Calculations on CeLu$_{2}$MgN$_{4}$ (Cmmm) with DFT-HSE06 yield a bulk modulus calculated with the HSE06 hybrid functional of 166 GPa, a G$_{HSE06}$ of 107 GPa and a Young's modulus E from the HSE06 hybrid functional of 265 GPa.

With DFT-r2SCAN, we obtain for SiB$_{2}$O$_{5}$ (Ama2) an E$_{f}$ of -2.69 eV/atom.

With DFT-r2SCAN, we obtain for BaGa$_{2}$GeTe$_{5}$ (Pc) a calculated band gap of 0.77 eV.

With r2SCAN+rVV10, we obtain for GeTeS4 (P1) an E$_{f}$ of -0.12 eV/atom.

Calculations on Sc2SnSe5 (Cm) with r2SCAN+rVV10 yield a ρ$_{calc}$ of 5.01 g/cc, an energy relative to competing phases of 141 meV per atom and an E$_{coh}$ of 4.44 eV/atom.

With r2SCAN+rVV10, we obtain for copper indium telluride (Pna2$_{1}$) an E$_{f}$ of -0.32 eV/atom. In the lab, CuInTe2 (I-42d) shows a formation enthalpy of -107.1 kJ/mol.

With r2SCAN+rVV10, we obtain for HgReO$_{3}$ (P$\bar{1}$) a volume of 13.7 Å³ per atom.

Calculations on lithium bromide(110) (F$\bar{4}$3m) with DFT-r2SCAN yield a surface formation energy of 0.22 J/m².

With DFT-r2SCAN, we obtain for Y$_{5}$C$_{3}$P (Cmcm) a ρ$_{calc}$ of 4.89 g/cc, an energy relative to competing phases of 27 meV per atom, an E$_{coh}$ of 5.94 eV/atom and a N(E$_{F}$) of 0.28 per eV per atom.

With r2SCAN+rVV10, we obtain for Cs$_{6}$O(NO$_{3}$)(N$_{3}$)$_{3}$ (R$\bar{3}$c) a calculated band gap of 1.43 eV.

Calculations on Mn$_{2}$VWO$_{6}$ (P1) with r2SCAN+U yield a magnetization M of 0.70 μB/atom.

Calculations on Co3Ga2 (I4/mmm) (double counting: fixed, bands: r2scan, kelvin: 600) with r2SCAN+DMFT at 600 K with a fixed double counting yield a relative DMFT spectral weight of the magnetic ions at the poorer gap edge (taken as 0 for no gap or a gap set by a wide band) of 0.00 %.

Calculations on Cs$_{5}$InTe$_{4}$ (P$\bar{4}$2m) with r2SCAN+rVV10 yield a ρ$_{calc}$ of 3.17 g/cc and an E$_{coh}$ of 2.63 eV/atom.

Calculations on CsSrBi(201) (Pnma) with r2SCAN+rVV10 yield a surface formation energy of 0.43 J/m².

With r2SCAN+rVV10, we obtain for bismuth aluminum selenide (BiAl2Se5) (P21/c) an E$_{f}$ of -0.74 eV/atom.

Calculations on indium zirconium tantalum nitride (InZrTaN4) (P4122) with DFT-r2SCAN yield a volume of 13.1 Å³ per atom.

Calculations on TiV2Al (I4/mmm) with DFT-PBEsol yield a shear modulus of elasticity of 38.5 GPa and a Young's modulus of 107 GPa.

Calculations on Ti$_{3}$VFe$_{2}$C (Fd$\bar{3}$m) with DFT-r2SCAN yield a magnetization M of 0.15 μB/atom.

Calculations on AlTi$_{2}$O$_{4}$ (Fd$\bar{3}$m) with r2SCAN+U yield a magnetization M of 0.00 μB/atom.

Calculations on Mn$_{5}$Co$_{2}$Al(010) (Pmn2$_{1}$) with DFT-r2SCAN yield a work function Φ of 4.38 eV.

Calculations on Ni$_{3}$Ga$_{2}$Ge (P6$_{3}$/mmc) with DFT-r2SCAN yield a magnetization M of 0.00 μB/atom.

Calculations on Sr$_{2}$ZrSe$_{4}$ (Pbca) with DFT-r2SCAN yield a calculated band gap of 1.22 eV.

With DFT-r2SCAN, we obtain for Ir$_{2}$Au$_{3}$ (P2$_{1}$/c) a ρ$_{calc}$ of 19.91 g/cc, an energy relative to competing phases of 38 meV per atom, an E$_{coh}$ of 4.87 eV/atom and a N(E$_{F}$) of 0.53 per eV per atom.

Calculations on Li2Ti3VN6 (C2/m) (double counting: following, kelvin: 600) with PBEsol+DMFT at 600 K, paramagnetic yield an energy gap from paramagnetic DMFT of 0.0 eV, a m*/m$_{band}$ (DMFT) of 1.20, a coefficient of the T-linear electronic heat capacity per formula unit in DMFT of 7.5 mJ/(mol K²), a largest persistent on-site moment along one axis in the paramagnetic DMFT solution of 0.20 Bohr magnetons and a largest single-axis instantaneous local moment from dynamical mean-field theory of 1.62 Bohr magnetons.

Calculations on Rh$_{2}$CoSb (I4/mmm) with DFT-r2SCAN yield a bulk modulus B of 201 GPa.

With DFT-r2SCAN, we obtain for BC$_{2}$N (R3m) a volume of 5.8 Å³ per atom.

Calculations on FeNi$_{2}$Ge$_{2}$ (Cm) with DFT-r2SCAN yield a calculated band gap of 0.00 eV.

With PBEsol+DMFT at 600 K, we obtain for Ba$_{2}$CrNb$_{4}$O$_{9}$ (Pmmm) (double counting: following, bands: pbesol, kelvin: 600) a relative DMFT spectral weight of the magnetic ions at the poorer gap edge (taken as 0 for no gap or a gap set by a wide band) of 0.00 %.

With r2SCAN+rVV10, we obtain for La$_{2}$NiSnS$_{6}$ (P2$_{1}$/c) a calculated minimum direct band gap of 1.18 eV.

With DFT-r2SCAN, we obtain for DyCo4B (P6/mmm) a ρ$_{calc}$ of 9.26 g/cc, an energy relative to competing phases of 54 meV per atom and a N(E$_{F}$) of 0.99 per eV per atom.

With DFT-r2SCAN, we obtain for Pa5Se4S (R-3m) a ρ$_{calc}$ of 10.56 g/cc, an energy relative to competing phases of 3 meV per atom, an E$_{coh}$ of 5.93 eV/atom and a N(E$_{F}$) of 1.15 per eV per atom.

With DFT-r2SCAN, we obtain for Co$_{3}$RhBi$_{4}$ (P$\bar{3}$m1) a maximum atomic magnetic moment μ$_{max}$ of 1.68 Bohr magnetons, a J$_{s}$ of 0.34 T, an abs((N_↑ − N_↓)/(N_↑ + N_↓)) at E$_{F}$ of 11 % and an E(lowest non-FM order) − E(FM) of 18 meV per magnetic atom.